Simulation summary

Fe3Pt3Pd2Ni4 (space group Pmm2, #25) by PBE => total magnetic moment per atom 1.15 μB per atom